Compound	Symmetry	Method	Remark	ΔH_mix relative to LaInO3 (Pnma) and LaGaO3 (Pnma) [meV atom⁻¹]
La4InGa3O12	P-1	TM	doubtful: it includes the strain energy of another functional's geometry	17.23